Computed values

## GaSc4Al2N7 (gallium scandium aluminum nitride) in #107
PBE results
computed E_gap: 0.31 eV

## ordered W0.5Mo0.5SeTe in #187, +2.4% biaxial strain in the (0001) plane
GW (G0W0@PBE) results
remark: doubtful: the step to a band edge, which was taken from another method's bands, may not hold here
computed E_gap: 0.67 eV

## ordered InP0.5Sb0.5 in #156
RPBE results
remark: without LO-TO splitting
top zone-centre optical mode: 275 1/cm

## Fe-Cd-In compound FeCdIn8 in #21, +1.8% shear strain between [010] and [100]
MACE-MPA-0 (machine-learned potential) results
strain energy: 0.104 meV/atom
τ: 0.071 GPa

## ordered Sn0.125Si0.375Ge0.5 in #38
HSE06 results
computed E_gap: 0.61 eV

## ordered Mo0.5W0.5S2, ultrathin sheet, +1.5% biaxial strain in its plane
GFN1-xTB (tight binding) results
strain energy: 5.090 meV/atom
average in-plane stress (tensile positive): 1.740 N/m

## ScBi2SbTe6 in R3m, +2.4% biaxial strain in the (0001) plane
PBE+D3(BJ) results
average volume per atom: 32.6 Å^3/atom

## Cu2SeP in #166
PBE results
average volume per atom: 15.8 Å^3/atom